Relaxed structures from a DFT study of the aqueous cleavage of the Ge-O bond of Ge(GeH3)3-OH (a cluster model of germanium) by acid hydrolysis with H3O⁺; 3 further explicit waters

They can include metastable forms and fragments. Learned potentials proposed many of the starting structures.

The reactants' complex (4 Ge, 19 H and 5 O atoms, charge +1, singlet), relaxed in B3LYP-D4 in a continuum of water:
28
pbc="F F F"
Ge 2.177 0.064 2.805
Ge 0.834 -0.97 1.048
Ge -0.025 -3.224 1.426
Ge 1.611 -0.532 -1.231
O -0.801 0.061 1.209
O -2.588 -0.829 -0.383
O -0.364 2.548 0.759
O -0.394 2.591 -1.983
O -2.243 0.61 -2.639
H 2.267 1.578 2.531
H 1.528 -0.176 4.18
H 3.587 -0.551 2.779
H -1.094 -3.536 0.36
H -0.649 -3.321 2.83
H 1.139 -4.223 1.3
H 2.05 0.938 -1.372
H 0.487 -0.832 -2.239
H 2.817 -1.448 -1.518
H -0.653 1.063 1.038
H -2.462 -0.352 -1.248
H -1.542 -0.272 0.573
H -2.349 -1.754 -0.555
H 0.537 2.74 1.065
H -0.333 2.635 -0.226
H -0.595 3.446 -2.396
H 0.49 2.354 -2.309
H -1.573 1.306 -2.446
H -1.859 0.085 -3.358

The products' complex (4 Ge, 19 H and 5 O atoms, charge +1, singlet), relaxed in B3LYP-D4 in a continuum of water:
28
pbc="F F F"
Ge -1.671 1.245 0.528
Ge -1.21 -0.589 -1.025
Ge -2.321 -2.694 -0.481
Ge -1.051 0.063 -3.372
O 2.184 0.92 -1.121
O 1.607 0.34 3.101
O 1.908 2.358 1.197
O 0.633 -1.071 -0.663
O 0.922 -1.883 1.738
H -1.239 0.846 1.951
H -3.185 1.531 0.513
H -0.914 2.515 0.097
H -3.838 -2.518 -0.669
H -1.807 -3.814 -1.404
H -2.019 -3.052 0.987
H -0.006 1.189 -3.501
H -2.425 0.576 -3.837
H -0.624 -1.141 -4.231
H 1.784 1.416 -1.853
H 2.452 0.243 3.567
H 1.75 1.072 2.457
H 1.159 -1.083 2.282
H 1.09 2.882 1.16
H 2.61 2.999 1.392
H 1.281 -0.294 -0.837
H 2.108 1.508 -0.329
H 0.047 -2.164 2.05
H 0.772 -1.4 0.304

An intermediate (4 Ge, 19 H and 5 O atoms, charge +1, singlet), relaxed in B3LYP-D4 in a continuum of water:
28
pbc="F F F"
Ge -0.088 2.234 1.222
Ge -0.16 -0.11 0.544
Ge -0.636 -1.85 2.187
Ge 0.871 -0.748 -1.579
O 2.122 -0.256 1.452
O -2.029 1.754 -2.169
O -2.097 -0.005 -0.184
O -2.707 -2.443 -1.04
O 3.605 1.398 -0.119
H 0.858 3.01 0.287
H 0.438 2.335 2.667
H -1.499 2.846 1.143
H -2.157 -2.061 2.3
H -0.07 -1.428 3.555
H 0.032 -3.166 1.748
H -0.191 -1.395 -2.489
H 1.434 0.505 -2.282
H 2.019 -1.747 -1.341
H 2.151 0.092 2.358
H 2.71 0.343 0.923
H -1.228 1.577 -2.688
H -1.882 2.636 -1.79
H -2.384 -0.901 -0.53
H -2.134 0.64 -0.95
H -2.63 -3.056 -0.291
H -1.975 -2.686 -1.631
H 4.485 1.05 -0.332
H 3.142 1.432 -0.972
